Crystal; Space group; Case; Method; Remark; Result
HfO2; Pca21; Sr on Hf's site, net spin 0 μB at charge 0 and 1 μB at charge -1; HSE06; one charge is never the lowest (negative U); "(0/-) charge transition level above the VBM 1.30 eV; (0/-) charge transition level below the CBM 4.79 eV"
interstitially incorporated Ir in H-containing amorphous SiBCN (8% H); -; average of the lowest-energy sites of the cells; r2SCAN; "not checked against measurements; the glass is a bond-switching model; the guest binds to a flaw of the glass in some cells; an electronic state is unsure; a charge between them is left out, as it didn't stay on the guest"; (+/-) charge transition level above the VBM 0.98 eV
tetragonal O3SrTi; I4/mcm, tetragonal; Tc atom occupying a Ti lattice site (TcTi), N↑ − N↓ equivalent to 0 μB at q = +3 and 1 μB at q = +2; HISS; "depends on the cell's size; may include a distortion of the host itself; this method missed its lab check"; "(3+/2+) charge transition level above the VBM 1.20 eV; (3+/2+) charge transition level below the CBM 2.86 eV"
zircon-type O4SiZr; -; Zr-site vacancy (VZr), N↑ − N↓ equivalent to 1 μB at q = +1 and 0 μB at q = 0; HSE06; -; "(+/0) charge transition level above the VBM 1.09 eV; (+/0) charge transition level below the CBM 5.37 eV"
sphalerite-type CdTe; -; Mo atom occupying a Cd lattice site (MoCd), N↑ − N↓ equivalent to 2 μB at q = +2 and 3 μB at q = +1; HSE06; -; "(2+/+) charge transition level above the VBM 0.42 eV; (2+/+) charge transition level below the CBM 1.09 eV"
tetragonal PbTiO3; P4mm; Pt on Pb's site; DD-RSH-CAM; "spin-orbit coupling matters here, and is left out; less sure for a partly filled d or f shell"; "(+/0) charge transition level above the VBM 0.42 eV; (+/0) charge transition level below the CBM 3.44 eV"
Ge4S3Se; P-1, triclinic; W atom occupying a Ge lattice site (WGe), chemically ordered alloy, 2i site, 3 S neighbors, mean bond length 2.44 Å; HSE06; "spin-orbit coupling matters here, and is left out; less sure for a partly filled d or f shell"; "(+/0) charge transition level above the VBM 0.79 eV; (+/0) charge transition level below the CBM 0.85 eV; (0/-) charge transition level above the VBM 1.08 eV; (0/-) charge transition level below the CBM 0.55 eV; (-/2-) charge transition level above the VBM 1.32 eV; (-/2-) charge transition level below the CBM 0.32 eV"
MgZnSe2; P-4m2; Pt on Zn's site, an ordered alloy; DD-RSH-CAM; "spin-orbit coupling matters here, and is left out; less sure for a partly filled d or f shell"; "(+/0) charge transition level above the VBM 0.98 eV; (+/0) charge transition level below the CBM 2.77 eV; (0/-) charge transition level above the VBM 2.25 eV; (0/-) charge transition level below the CBM 1.50 eV; (-/2-) charge transition level above the VBM 3.15 eV; (-/2-) charge transition level below the CBM 0.61 eV"
Bi3SbTe6; R-3m, rhombohedral; interstitial O (O_i), ordered alloy; r2SCAN+rVV10 with HSE06 band edges; "a charge may not be stable; a lower state may be missing; spin-orbit coupling matters here, and is left out; this method missed its lab check"; "(0/2-) charge transition level above the VBM 0.45 eV; (0/2-) charge transition level below the CBM 0.25 eV"
cubic AsGa; -; Ga-on-As antisite defect (GaAs), lowest formation energy configuration for each q; r2SCAN; -; "(-/2-) charge transition level above the VBM 0.54 eV; pressure coefficient of ε(-1/-2) − E_V 8 meV/GPa; d[E_C − ε(-1/-2)]/dP 102 meV/GPa"
sapphire (Al2O3); -; interstitial Mo (Mo_i), N↑ − N↓ equivalent to 2 μB at q = +4 and 3 μB at q = +3; HSE06; "the same atoms are lower as another defect; an unsure charge correction"; "(4+/3+) charge transition level above the VBM 1.45 eV; (4+/3+) charge transition level below the CBM 6.66 eV"
pair of chlorine atoms replacing neighboring selenium atoms on opposite faces of a free-standing 2H-phase WSe2 monolayer; -; -; HSE06; such values missed their lab check; "(0/-) charge transition level above the VBM 1.83 eV; (0/-) charge transition level below the CBM 0.24 eV; absolute (0/-1) transition level (vacuum level = 0) -3.64 eV"